AgNiSbS3 (space group No. 19), interstitial H atom by hybrid DFT (HSE06) -> (+/-) level relative to the valence band maximum 1.25 eV, (+/-) level's depth below the conduction band minimum 0.47 eV
lithium hexahydridoplatinate(IV) (Li2PtH6) (space group No. 225), Ca at the Li position by hybrid DFT (HSE06) -> (+/0) level relative to the valence band maximum 3.86 eV, donor ionization energy (+/0) 0.03 eV
Cu2SiSe3 (space group Cc), Si on Cu's site, site 4a at 0.01 0.25 0.5 by r2SCAN with HSE06 band edges (remark: further charges may be stable) -> (3+/+) level relative to the valence band maximum 0.23 eV, (3+/+) level's depth below the conduction band minimum 1.16 eV, (+/-) level relative to the valence band maximum 0.88 eV, (+/-) level's depth below the conduction band minimum 0.52 eV
15R-zinc(II) sulfide, Zn self-interstitial by DD-RSH-CAM -> (2+/+) level relative to the valence band maximum 2.85 eV, (2+/+) level's depth below the conduction band minimum 1.29 eV, (+/0) level relative to the valence band maximum 3.08 eV, donor ionization energy (+/0) 1.06 eV
HfSe3 (space group P21/m), Cl on Se's site, site 2e at 0.74 0.25 0.45 by hybrid DFT (HSE06) -> (+/0) level relative to the valence band maximum 0.90 eV, donor ionization energy (+/0) 0.04 eV
layered perovskite lanthanum dititanate (space group No. 4), Ti-on-La antisite, at (0.35, 0.54, 0.89), Wyckoff 2a by DD-RSH-CAM (remark: further charges may be stable) -> (+/0) level relative to the valence band maximum 3.73 eV, donor ionization energy (+/0) 2.01 eV
BeGeN2 (space group No. 33), Cr at the Ge position by hybrid DFT (HSE06) -> (2+/+) level relative to the valence band maximum 0.03 eV, (2+/+) level's depth below the conduction band minimum 5.00 eV, (+/0) level relative to the valence band maximum 0.73 eV, donor ionization energy (+/0) 4.30 eV, acceptor ionization energy (0/-) 3.06 eV, (0/-) level's depth below the conduction band minimum 1.96 eV
zinc-blende AlP (space group F-43m), interstitial H by hybrid DFT (HSE06) -> (+/-) level relative to the valence band maximum 1.43 eV, (+/-) level's depth below the conduction band minimum 0.86 eV
Ba2Sn (space group No. 62), K at the Ba position, Wyckoff position 4c at (0.02, 0.25, 0.18) by DD-RSH-CAM -> acceptor ionization energy (0/-) 0.00 eV, (0/-) level's depth below the conduction band minimum 0.24 eV
Cu2HgGeSe2S2 (space group No. 5), Pm at the Hg position by r2SCAN with HSE06 band edges (remark: 4f levels left out) -> (+/0) level relative to the valence band maximum 0.75 eV, donor ionization energy (+/0) 0.01 eV
Cu2MgSiS4 (space group Pmn21), N on S's site, site 2a at 0 0.7 0.34 by DD-RSH-CAM (remark: further charges may be stable) -> acceptor ionization energy (0/-) 1.61 eV, (0/-) level's depth below the conduction band minimum 2.22 eV
ordered Hf0.75Zr0.25O2 (space group No. 1), Hf self-interstitial by r2SCAN with HSE06 band edges (remark: further charges may be stable) -> (4+/3+) level relative to the valence band maximum 4.02 eV, (4+/3+) level's depth below the conduction band minimum 1.76 eV, (3+/0) level relative to the valence band maximum 4.21 eV, (3+/0) level's depth below the conduction band minimum 1.57 eV
Sr3Al2As4 (space group No. 15), Li at the Sr position, 4e Wyckoff site, (x, y, z) = (0, 0.1, 0.25) by r2SCAN+rVV10 with HSE06 band edges (remark: further charges may be stable) -> (+/-) level relative to the valence band maximum 0.07 eV, (+/-) level's depth below the conduction band minimum 1.70 eV
Cu2CdSiTe2S2 (space group Fmm2), P on Si's site by r2SCAN with HSE06 band edges -> (+/0) level relative to the valence band maximum 0.76 eV, donor ionization energy (+/0) 0.41 eV, acceptor ionization energy (0/-) 0.84 eV, (0/-) level's depth below the conduction band minimum 0.33 eV
rutile titania, Ga at the Ti position by hybrid DFT (HSE06) (remark: sensitive to the host's soft mode) -> (+/0) level relative to the valence band maximum 0.26 eV, donor ionization energy (+/0) 3.12 eV, acceptor ionization energy (0/-) 0.29 eV, (0/-) level's depth below the conduction band minimum 3.09 eV
HfO2 (space group Pca21), Sn on Hf's site by r2SCAN with HSE06 band edges (remark: further charges may be stable) -> (0/2-) level relative to the valence band maximum 4.38 eV, (0/2-) level's depth below the conduction band minimum 1.71 eV